β-Ge3N4, neutral native N interstitial (N_i), 28-atom cell, Ge-rich by DFT (PBE) (remark: doubtful: it includes the strain energy of another functional's geometry) → formation enthalpy 4.5 eV
LiSbTe2 [R-3m], neutral Sb-on-Te antisite, under -1% of biaxial strain in the (0001) plane (on the ordered crystal's own axes), 28-atom cell, from the pure elements by r2SCAN meta-GGA (remark: doubtful: it includes the strain energy of another functional's geometry) → formation enthalpy 1.0 eV
MgIn2Se4 [R-3m], neutral native In interstitial (In_i), 28-atom cell, from the pure elements by DFT-LDA (remark: doubtful: it includes the strain energy of another functional's geometry) → formation enthalpy 0.9 eV
Mg2SnSiN4 [I-4], neutral Mg antisite on the Si site (Mg_Si), 40-atom cell, from the pure elements by DFT (PBEsol) → formation enthalpy 5.9 eV